Computed values

Q: What does ωB97M-V/SMD//B3LYP-D4 give for the first transition state in the aqueous cleavage of the Si-O bond of Si(OH)2F-OSiH3 (a cluster model of SiO2) by water (4 further explicit waters, in pure water, associative path; at this point: Si-O forms)?
A: The Si-O Wiberg bond order (bond to the leaving group) is 0.70, the IAO atomic charge at the Si centre is 1.94 e, the q_IAO(leaving O) is -1.02 e and the Wiberg bond index (WBI) for the incipient Si–O bond is 0.25.

Q: What does ωB97M-V/SMD//B3LYP-D4 give for the first transition state in the aqueous cleavage of the Si-O bond of SiF3-OAl(OH)2(H2O) (a cluster model of a silicate of Al) by HF (3 further explicit waters, etchant at 1 mol/L, associative path; at this point: Si-F forms)?
A: The Si-O Wiberg bond order (bond to the leaving group) is 0.89, the IAO atomic charge at the Si centre is 2.04 e, the q_IAO(leaving O) is -1.06 e and the Wiberg bond index (WBI) for the incipient Si–F bond is 0.20.

Q: What does ωB97M-V/SMD//B3LYP-D4 give for the first intermediate in the aqueous cleavage of the Si-O bond of SiF3-OSn(OH)3 (a cluster model of a silicate of Sn) by HF with H3O⁺ (3 further explicit waters, etchant at 1 mol/L, its parts already together, associative path; at this point: adduct)?
A: The Si-O Wiberg bond order (bond to the leaving group) is 0.75, the IAO atomic charge at the Si centre is 2.03 e and the q_IAO(leaving O) is -1.03 e.

Task: estimate the ωB97M-V/SMD//B3LYP-D4 result for the second intermediate in the aqueous cleavage of the Si-O bond of Si(CH3)F2-OSiH3 (a cluster model of a low-k organosilicate) by HF with H3O⁺ (3 further explicit waters, etchant at 1 mol/L, its parts already together, associative path; at this point: adduct).
Answer: Si-O Wiberg bond order (bond to the leaving group) 0.34, IAO atomic charge at the Si centre 1.93 e and q_IAO(leaving O) -0.84 e

Task: estimate the ωB97M-V/SMD//B3LYP-D4 result for the first intermediate in HF-induced Si–O bond rupture in water for a Si(OH)F₂–OSiH₃ cluster representing SiO₂ (2 further explicit waters, etchant at 1 mol/L, associative path; at this point: adduct).
Answer: Si-O Wiberg bond order (bond to the leaving group) 0.69, IAO atomic charge at the Si centre 2.01 e and q_IAO(leaving O) -1.03 e

Task: estimate the ωB97M-V/SMD//B3LYP-D4 result for the second transition state in the aqueous cleavage of the Si-O bond of Si(CH3)2(OH)-OSi(OH)3 (a cluster model of a low-k organosilicate) by HF with H3PO4 (3 further explicit waters, etchant at 1 mol/L, its parts already together, associative path; at this point: H transfer).
Answer: Si-O Wiberg bond order (bond to the leaving group) 0.47, IAO atomic charge at the Si centre 1.69 e and q_IAO(leaving O) -1.01 e

Q: What does ωB97M-V/SMD//B3LYP-D4 give for the third transition state in the aqueous cleavage of the Si-O bond of Si(OH)2F-OSiH3 (a cluster model of SiO2) by water (2 further explicit waters, in pure water, associative path; at this point: H transfer)?
A: The Si-O Wiberg bond order (bond to the leaving group) is 0.45, the IAO atomic charge at the Si centre is 1.91 e and the q_IAO(leaving O) is -0.93 e.

Q: What does ωB97M-V/SMD//B3LYP-D4 give for Int2 (Si(OH)₂F-OSi(OH)₃ + H₃PO₄, Si–O cleavage, SiO₂ cluster model, aq.) (6 further explicit waters, etchant at 1 mol/L, associative path; at this point: adduct)?
A: The Si-O Wiberg bond order (bond to the leaving group) is 0.33, the IAO atomic charge at the Si centre is 1.93 e and the q_IAO(leaving O) is -0.87 e.

Q: What does ωB97M-V/SMD//B3LYP-D4 give for the second transition state of water attack on the SiO₂ model cluster SiF₃-OSiH₃ in aqueous solution (Si–O cleavage pathway) (6 further explicit waters, in pure water, associative path; at this point: H transfer)?
A: The Si-O Wiberg bond order (bond to the leaving group) is 0.67, the IAO atomic charge at the Si centre is 2.02 e and the q_IAO(leaving O) is -1.01 e.

Q: What does ωB97M-V/SMD//B3LYP-D4 give for the second intermediate in the aqueous cleavage of the Si-O bond of Si(CH2Cl)(CH3)2-OSiH3 (a cluster model of a silylated oxide or low-k film) by water (3 further explicit waters, in pure water, associative path; at this point: adduct)?
A: The Si-O Wiberg bond order (bond to the leaving group) is 0.41, the IAO atomic charge at the Si centre is 1.54 e and the q_IAO(leaving O) is -1.01 e.

Q: What does ωB97M-V/SMD//B3LYP-D4 give for the first transition state in the aqueous cleavage of the Si-O bond of Si(CH2SiH3)(OH)2-OSiH3 (a cluster model of a low-k film or a silane's monolayer) by water (helped by H3PO4) (3 further explicit waters, etchant at 1 mol/L, associative path; at this point: Si-O forms and 3 H transfers)?
A: The Si-O Wiberg bond order (bond to the leaving group) is 0.46, the IAO atomic charge at the Si centre is 1.78 e, the q_IAO(leaving O) is -0.89 e and the Wiberg bond index (WBI) for the incipient Si–O bond is 0.32.

Task: estimate the ωB97M-V/SMD//B3LYP-D4 result for the aqueous first transition state for Si-N bond cleavage of Si(NH₂)₃-NH₂, a Si3N4 cluster, by H₃PO₄ plus H₃O⁺ (3 further explicit waters, etchant at 1 mol/L, its parts already together, associative path; at this point: Si-O forms).
Answer: Wiberg bond index (WBI) for the incipient Si–O bond 0.04

Q: What does ωB97M-V/SMD//B3LYP-D4 give for the intermediate in the aqueous cleavage of the Si-O bond of Si(OSiH3)(OH)F-OSiH3 (a cluster model of SiO2) by OH⁻ with N(CH3)4⁺ (3 further explicit waters, etchant at 1 mol/L, its parts already together, associative path; at this point: adduct)?
A: The Si-O Wiberg bond order (bond to the leaving group) is 0.54, the IAO atomic charge at the Si centre is 1.89 e and the q_IAO(leaving O) is -1.01 e.

Q: What does ωB97M-V/SMD//B3LYP-D4 give for the intermediate in the aqueous cleavage of the Si-O bond of Si(OSiH3)2(OH)-OH (a cluster model of SiO2) by H2F3⁻ (3 further explicit waters, etchant at 1 mol/L, associative path; at this point: adduct)?
A: The Si-O Wiberg bond order (bond to the leaving group) is 0.42, the IAO atomic charge at the Si centre is 1.92 e, the q_IAO(leaving O) is -0.72 e and the new-bond Si–F Wiberg index is 0.49.

Task: estimate the ωB97M-V/SMD//B3LYP-D4 result for the first transition state for hydrolysis of the Si-O bond of the SiO₂ cluster model SiF₃-OSi(OH)₃ in aqueous solution (1 further explicit water, in pure water, associative path; at this point: Si-O forms).
Answer: Si-O Wiberg bond order (bond to the leaving group) 0.75, IAO atomic charge at the Si centre 2.08 e, q_IAO(leaving O) -1.02 e and Wiberg bond index (WBI) for the incipient Si–O bond 0.24

Q: What does ωB97M-V/SMD//B3LYP-D4 give for the second transition state in the aqueous cleavage of the Si-O bond of Si(CH3)(OH)2-OSiH3 (a cluster model of a low-k organosilicate) by F⁻ (2 further explicit waters, etchant at 1 mol/L, associative path; at this point: Si-O breaks)?
A: The Si-O Wiberg bond order (bond to the leaving group) is 0.22, the IAO atomic charge at the Si centre is 1.84 e and the q_IAO(leaving O) is -1.03 e.

Task: estimate the ωB97M-V/SMD//B3LYP-D4 result for the fifth transition state in the aqueous cleavage of the Si-O bond of SiF3-OAl(OH)3⁻ (a cluster model of a silicate of Al) by water (helped by H3PO4) (3 further explicit waters, etchant at 1 mol/L, associative path; at this point: Si-O breaks) (remark: the vibrations don't confirm a saddle).
Answer: Si-O Wiberg bond order (bond to the leaving group) 0.03, IAO atomic charge at the Si centre 2.00 e and q_IAO(leaving O) -0.89 e

Task: estimate the ωB97M-V/SMD//B3LYP-D4 result for the second transition state (TS2) on the pathway in which OH⁻ attacks Si(OH)F₂-OSiH₃ (a cluster representing SiO₂) in water and breaks its Si–O bond (4 further explicit waters, etchant at 1 mol/L, associative path; at this point: 2 H transfers).
Answer: Si-O Wiberg bond order (bond to the leaving group) 0.67, IAO atomic charge at the Si centre 1.96 e and q_IAO(leaving O) -1.03 e

Q: What does ωB97M-V/SMD//B3LYP-D4 give for the second transition state in the aqueous cleavage of the Si-O bond of SiF-O at a corner of the cube Si8O12, whose other corners bear H (a cluster model of SiO2) by HF2⁻ (3 further explicit waters, etchant at 1 mol/L, associative path; at this point: Si-F forms and H transfer)?
A: The Si-O Wiberg bond order (bond to the leaving group) is 0.54, the IAO atomic charge at the Si centre is 1.93 e, the q_IAO(leaving O) is -1.00 e and the Wiberg bond index (WBI) for the incipient Si–F bond is 0.20.

Q: What does ωB97M-V/SMD//B3LYP-D4 give for the fourth transition state in the aqueous cleavage of the Si-O bond of SiF3-OAl(OH)3⁻ (a cluster model of a silicate of Al) by water (helped by H3PO4) (3 further explicit waters, etchant at 1 mol/L, associative path; at this point: H transfer)?
A: The Si-O Wiberg bond order (bond to the leaving group) is 0.49, the IAO atomic charge at the Si centre is 1.94 e and the q_IAO(leaving O) is -0.86 e.

Task: estimate the ωB97M-V/SMD//B3LYP-D4 result for the second transition state in the aqueous cleavage of the Si-O bond of SiF-O at a corner of the cube Si8O12, whose other corners bear H (a cluster model of SiO2) by HF with H3O⁺ (3 further explicit waters, etchant at 1 mol/L, its parts already together, associative path; at this point: Si-O breaks and H transfer).
Answer: Si-O Wiberg bond order (bond to the leaving group) 0.42, IAO atomic charge at the Si centre 1.98 e and q_IAO(leaving O) -0.91 e

Q: What does ωB97M-V/SMD//B3LYP-D4 give for the third intermediate in the aqueous cleavage of the Si-O bond of SiF3-OAl(OH)2(H2O) (a cluster model of a silicate of Al) by F⁻ (3 further explicit waters, etchant at 1 mol/L, associative path; at this point: adduct)?
A: The Si-O Wiberg bond order (bond to the leaving group) is 0.42, the IAO atomic charge at the Si centre is 2.00 e and the q_IAO(leaving O) is -0.85 e.

Task: estimate the ωB97M-V/SMD//B3LYP-D4 result for the first transition state for cleavage of the Si–O bond in the SiO₂ cluster model Si(OH)F₂-OSiH₃ by OH⁻ in aqueous solution (4 further explicit waters, etchant at 1 mol/L, associative path; at this point: Si-O forms and H transfer).
Answer: Si-O Wiberg bond order (bond to the leaving group) 0.66, IAO atomic charge at the Si centre 1.93 e, q_IAO(leaving O) -1.03 e and Wiberg bond index (WBI) for the incipient Si–O bond 0.35

Task: estimate the ωB97M-V/SMD//B3LYP-D4 result for the second transition state in the aqueous cleavage of the Si-O bond of SiH(SiH3)2-OH (a cluster model of silicon) by acid hydrolysis with H3O⁺ (3 further explicit waters, etchant at 1 mol/L, associative path; at this point: Si-O breaks and H transfer).
Answer: Si-O Wiberg bond order (bond to the leaving group) 0.18, IAO atomic charge at the Si centre 0.60 e and q_IAO(leaving O) -0.74 e